compound & space group & case & functional & result \\
\hline
TiTaCr$_{4}$ & F$\bar{4}$3m & neutral antisite Ti on the Cr sublattice (TiCr), simulation box of 24 atoms & HISS & DOS within ~0.4 eV of E$_{F}$ 0.357 states/eV per atom \\
Zr$_{3}$Pt$_{2}$PdAlIn$_{2}$ & Amm2 & - & r2SCAN & Debye temperature (elastic) 324.5 K \\
CaYSe$_{2}$ & R$\bar{3}$m & P at the Se position (PSe), substituted fraction x = 1/14 & LDA & DOS within ~0.4 eV of E$_{F}$ 0.346 states/eV per atom \\
CdHg$_{2}$STe$_{2}$ & Imm2 & (100) surface plane, t$_{film}$ = 8.9 Å & PBEsol & calculated band-gap energy 0.50 eV \\